| crystal | symmetry | functional | computed energy band gap [eV] |
|---|---|---|---|
| LiScS2 | R-3m | HSE06 | 2.5 |
| Al₃PSe₃ | Pc | r²SCAN | 1.9 |